DFT results

We ran rev-vdW-DF2 on HCOOH on Rh(111) with 1.9 preadsorbed MeCp ligands per nm² (1.57 nm² surface supercell) and found that its q_ads (Bader) is -0.10 e, its Δφ on adsorption is -0.12 eV and its maximum harmonic vibrational wavenumber of the adsorbate is 2965 cm⁻¹.
We ran rev-vdW-DF2 on Me-amd adsorbed on Si-terminated NiSi2(111) precovered with 5.2 Cl per nm² (1.15 nm² cell, Me-amd: N,N'-dimethylacetamidinate) and found that its q_ads (Bader) is -0.78 e, its Δφ on adsorption is -1.12 eV and its maximum harmonic vibrational wavenumber of the adsorbate is 3085 cm⁻¹.
We ran rev-vdW-DF2 on CH3C(CH2)(CH3)N adsorbed on Si-terminated Mo3Si(110) precovered with 14.8 N per nm² (1.35 nm² cell) (remark: the surface itself rearranges; the layer rearranges into a lower form than its reference; the layer has a lower arrangement that the search missed; may include a further rebuilding of the surface) and found that its q_ads (Bader) is -1.82 e, its Δφ on adsorption is -0.61 eV and its maximum harmonic vibrational wavenumber of the adsorbate is 3021 cm⁻¹.
When TiN(111) with a full layer of F in place of the next N layer, with adsorbed BCl3 (molecularly adsorbed at 1.08 per nm²) is calculated with r2SCAN+rVV10 (remark: an idealized termination), the adsorbate net charge from Bader analysis is 0.02 e and the ΔΦ is 0.00 eV.
When atomic I on Ni2Si(100) (δ phase, axes b < a < c, Ni-terminated) precovered with 5.7 Cl per square nanometre (1.05 nm² surface supercell) is calculated with rev-vdW-DF2, the q_ads (Bader) is -0.14 e, the Δφ on adsorption is -0.18 eV and the maximum harmonic vibrational wavenumber of the adsorbate is 133 cm⁻¹.
When Hf(NMe2)4 adsorbed on fluorinated anatase TiO2(001), with 4.7 terminal F per nm² (molecularly adsorbed at 0.78 per nm²) is calculated with r2SCAN+rVV10 (remark: the real surface's reconstruction is left out; at best metastable, as a reacted form is lower in r2SCAN+rVV10), the adsorbate net charge from Bader analysis is 0.45 e and the adsorption-induced change in vacuum level, ΔE_vac is -1.81 eV.
We ran r2SCAN+rVV10 on SiHMe3 adsorbed on θ-TaN(0001), with a full layer of NH in the places of the next N (molecularly adsorbed at 1.12 per nm²) (remark: an idealized termination) and found that its adsorbate net charge from Bader analysis is -0.01 e and its ΔΦ is 0.30 eV.
When Si2Cl6 adsorbed on Ni/Si-terminated NiSi(111) precovered with 1.9 (Cp) per nm² (1.54 nm² cell) is calculated with rev-vdW-DF2, the q_ads (Bader) is -0.07 e, the Δφ on adsorption is 0.17 eV and the maximum harmonic vibrational wavenumber of the adsorbate is 582 cm⁻¹.
We ran r2SCAN+rVV10 on acetylacetone (enol) adsorbed on hydroxylated α-Al2O3(0001), with 5.1 terminal OH and 5.1 bridging OH per nm² (molecularly adsorbed at 0.73 per nm²) (remark: a bond of the surface opens) and found that its adsorbate net charge from Bader analysis is -0.06 e and its adsorption-induced change in vacuum level, ΔE_vac is -1.50 eV.
When CH3N on Al-terminated D0₂₃-ZrAl3(110) is calculated with rev-vdW-DF2, the q_ads (Bader) is -1.56 e, the adsorbate-induced work function change, one adsorbate per 1.47 nm² is -0.11 eV and the maximum harmonic vibrational wavenumber of the adsorbate is 2932 cm⁻¹.
When Si2Cl6 on Si-terminated TaSi2(10-12) with 2.6 preadsorbed N(CH3)2 per nm² (1.53 nm² surface supercell) is calculated with rev-vdW-DF2, the q_ads (Bader) is -0.07 e, the Δφ on adsorption is 0.15 eV and the maximum harmonic vibrational wavenumber of the adsorbate is 591 cm⁻¹.
When SiCl4/PtSi(011) (b < a < c setting, Si-terminated) with 5.7 Cl/nm² preadsorbed (1.58 nm² surface supercell) is calculated with rev-vdW-DF2 (remark: the surface itself rearranges), the q_ads (Bader) is 0.00 e, the Δφ on adsorption is 0.01 eV and the maximum harmonic vibrational wavenumber of the adsorbate is 592 cm⁻¹.
We ran r2SCAN+rVV10 on EtOH adsorbed on AlN(10-10), with one F on each top Al and one H on each top N (molecularly adsorbed at 1.08 per nm²) and found that its adsorbate net charge from Bader analysis is 0.04 e and its adsorption-induced change in vacuum level, ΔE_vac is -0.75 eV.
When CH3 adsorbed on Al-terminated Al3Ta(110) precovered with 8.6 CH3 per nm² (1.4 nm² surface supercell) is calculated with rev-vdW-DF2 (remark: the layer has a lower arrangement that the search missed), the q_ads (Bader) is -0.66 e, the Δφ on adsorption is 0.03 eV and the maximum harmonic vibrational wavenumber of the adsorbate is 3092 cm⁻¹.
We ran rev-vdW-DF2 on Si2H6 adsorbed on Si-terminated tetragonal WSi2(112) precovered with 4.8 CH3 per nm² (1.24 nm² surface supercell) and found that its q_ads (Bader) is 0.00 e, its Δφ on adsorption is 0.01 eV and its maximum harmonic vibrational wavenumber of the adsorbate is 2164 cm⁻¹.
When triethylgallium adsorbed on clean Ta(110) (molecularly adsorbed at 0.81 per nm²) is calculated with r2SCAN+rVV10 (remark: at best metastable, as a reacted form is lower in r2SCAN+rVV10), the adsorbate net charge from Bader analysis is -0.86 e and the ΔΦ is -0.85 eV.
When CH3OH adsorbed on Mo(321) precovered with 6.3 I per nm² (1.11 nm² cell) is calculated with rev-vdW-DF2, the q_ads (Bader) is -0.02 e, the Δφ on adsorption is -0.28 eV and the maximum harmonic vibrational wavenumber of the adsorbate is 3376 cm⁻¹.
When Mo(C6H6)2 adsorbed on Si-terminated tetragonal MoSi2(112) precovered with 4.8 CH3 per nm² (1.65 nm² surface supercell) is calculated with rev-vdW-DF2, the q_ads (Bader) is 0.23 e, the Δφ on adsorption is -0.87 eV and the maximum harmonic vibrational wavenumber of the adsorbate is 3093 cm⁻¹.
We ran rev-vdW-DF2 on CH3O adsorbed on Ru(0001) precovered with 2.5 acac per nm² (1.59 nm² cell, acac: acetylacetonate) and found that its q_ads (Bader) is -0.53 e, its Δφ on adsorption is -0.14 eV and its maximum harmonic vibrational wavenumber of the adsorbate is 2962 cm⁻¹.
When Ir(hfac)(CO)2 adsorbed on Ir(211) precovered with 2.2 B per nm² (1.82 nm² cell, hfac: hexafluoroacetylacetonate) is calculated with rev-vdW-DF2, the q_ads (Bader) is -0.51 e, the Δφ on adsorption is 0.09 eV and the maximum harmonic vibrational wavenumber of the adsorbate is 3146 cm⁻¹.
We ran rev-vdW-DF2 on CH3CHCH2 on Al/Co-terminated CoAl(110) with 6.6 preadsorbed AlCl per nm² (0.91 nm² surface supercell) and found that its q_ads (Bader) is -0.72 e, its Δφ on adsorption is -0.26 eV and its maximum harmonic vibrational wavenumber of the adsorbate is 3041 cm⁻¹.
When ClF3 adsorbed on monolayer WS2 (freestanding) (molecularly adsorbed at 0.72 per nm²) is calculated with r2SCAN+rVV10, the adsorbate net charge from Bader analysis is -0.15 e and the adsorption-induced change in vacuum level, ΔE_vac is 0.41 eV.
When HF on Ru/Si-terminated RuSi(110) (CsCl type) with 12.3 F/nm² precoverage (0.97 nm² surface supercell) is calculated with rev-vdW-DF2 (remark: the surface itself rearranges; the layer rearranges into a lower form than its reference; the layer has a lower arrangement that the search missed; may include a further rebuilding of the surface), the q_ads (Bader) is 0.02 e, the Δφ on adsorption is -0.24 eV and the maximum harmonic vibrational wavenumber of the adsorbate is 3576 cm⁻¹.
When RuCl(CO)3 on Al/Ru-terminated RuAl(110) is calculated with rev-vdW-DF2, the q_ads (Bader) is -2.52 e, the adsorbate-induced work function change, one adsorbate per 1.01 nm² is 0.55 eV and the maximum harmonic vibrational wavenumber of the adsorbate is 1504 cm⁻¹.